Simulation summary

- RuPt5Pd4 [P4/mmm], (101)-oriented surface, 10.8 Å film: vdW-DF (remark: doubtful) density of states within about 0.2 eV of the Fermi level 1.783 states/eV per atom
- Pd3Ag4 [Immm], (010)-oriented surface, 9.9 Å film: MS-PBEl density of states within about 0.2 eV of the Fermi level 0.470 states/eV per atom
- Ag4CuZn5 [P4/mmm]: GGA-PBEsol density of states within about 0.2 eV of the Fermi level 0.255 states/eV per atom
- Ni2CuAl2 [R3m]: HSE03 density of states within about 0.2 eV of the Fermi level 0.322 states/eV per atom
- Co4Pt4Ni [I4/mmm]: HSE density of states within about 0.2 eV of the Fermi level 0.443 states/eV per atom, spin polarisation near the Fermi level -38.90 %, largest spin moment on one atom 2.237 μB
- La2Rh2Zn [C2/c]: r²SCAN density of states within about 0.2 eV of the Fermi level 0.537 states/eV per atom
- L12 AgCu3: LDA (VWN) density of states within about 0.2 eV of the Fermi level 0.309 states/eV per atom
- Ti3GaC [P4/mbm]: r²SCAN density of states within about 0.2 eV of the Fermi level 0.568 states/eV per atom
- PtNi2Cu5 [I4/mmm], (100) surface, 9.0 Å film: HSE (remark: doubtful) density of states within about 0.2 eV of the Fermi level 0.300 states/eV per atom
- Sc2RuZn2 [I4/mmm]: SG4 (remark: doubtful) density of states within about 0.2 eV of the Fermi level 0.312 states/eV per atom
- Rh2Pt7 [P-31m], (10-10)-oriented surface, 16.5 Å film: HSE density of states within about 0.2 eV of the Fermi level 1.220 states/eV per atom
- TaCo2B4 [Immm], (100)-oriented surface, 7.6 Å film: optB86b-vdW density of states within about 0.2 eV of the Fermi level 0.511 states/eV per atom
- Ta4CoSi [I422], (100)-oriented surface, 6.1 Å film: GGA-PBEsol density of states within about 0.2 eV of the Fermi level 1.176 states/eV per atom
- HfPd2In, (110) film, about 10 Å thick, with Sn for the outermost In: GGA-PBEsol density of states within about 0.2 eV of the Fermi level 0.499 states/eV per atom
- Ni2HfGe2 [P4/nmm]: r²SCAN density of states within about 0.2 eV of the Fermi level 0.415 states/eV per atom
- Sc5MoN6 [C2/m], (010)-oriented surface, 9.3 Å film: rev-vdW-DF2 density of states within about 0.2 eV of the Fermi level 0.523 states/eV per atom
- K2NiF4-type potassium tetrafluorocobaltate(II): LDA density of states within about 0.2 eV of the Fermi level 0.638 states/eV per atom, spin polarisation near the Fermi level -97.20 %, largest spin moment on one atom 2.632 μB
- RbMnP [P4/nmm], (100)-oriented surface, 13.4 Å film: HSE density of states within about 0.2 eV of the Fermi level 0.302 states/eV per atom, spin polarisation near the Fermi level 14.37 %, largest spin moment on one atom 3.744 μB
- Au2Cu8Ge, (100) film, about 13 Å thick (on the ordered crystal's own axes), with Ag for the outermost Au: LDA density of states within about 0.2 eV of the Fermi level 0.333 states/eV per atom
- SrAgZnSi2 [I-4m2], (100) surface, 4.3 Å film: HSE03 (remark: doubtful) density of states within about 0.2 eV of the Fermi level 0.298 states/eV per atom
- NiCu4Al5 [P4/mmm], (101) surface, 5.8 Å film: LDA (remark: doubtful) density of states within about 0.2 eV of the Fermi level 0.415 states/eV per atom
- Ti3Te [Pm-3m], (111) surface, 9.4 Å film: r2SCAN+SOC density of states within about 0.2 eV of the Fermi level 1.091 states/eV per atom
- Ir3ZnGa2 [P4/mmm], (110)-oriented surface, 6.4 Å film: GGA-PBEsol density of states within about 0.2 eV of the Fermi level 0.637 states/eV per atom
- CaZn2GaSi [I-4m2], (100)-oriented surface, 4.0 Å film: HSEsol (remark: doubtful) density of states within about 0.2 eV of the Fermi level 0.317 states/eV per atom